Simulation summary

Q: What does DFT-LDA give for rock-salt ZrC?
A: The density of states within about 0.4 eV of the Fermi level is 0.160 states/eV per atom.